Computed values

ordered Ge$_{0.0625}$Si$_{0.9375}$ (#8), indium substitutional on silicon (site 3 of 15), 1 in 45 | PBEsol (remark: doubtful) | substitution energy: 0.9 eV
TaMo3N4 (P-6m2), Bi substituting for Ta, 1 in 4 | PET-MAD-S 1.6 (machine-learned potential) | substitution energy: 7.2 eV
BaCu$_2$Se$_2$ (#139), bromine substitutional on selenium, 1 in 10 | PBE | substitution energy: 0.6 eV
silicon carbide (SiC) (#156), boron substitutional on carbon (site 4 of 5), 1 in 20 | PBEsol (remark: doubtful) | substitution energy: 2.1 eV
TiIrO$_4$ (#65), indium substitutional on iridium, 1 in 4 | PBEsol | substitution energy: -1.7 eV
cubic zirconium oxysulfide, antimony substitutional on sulfur, 1 in 8 | LDA (remark: doubtful: it includes the strain energy of another functional's geometry) | substitution energy: 4.3 eV
Ta2Nb3N5 (P-6m2), Mo substituting for Ta, 1 in 8 | PET-MAD-S 1.6 (machine-learned potential) | substitution energy: 1.8 eV
Re3Al (Cmcm), Ga substituting for Al, 1 in 6 | PBEsol | substitution energy: 0.2 eV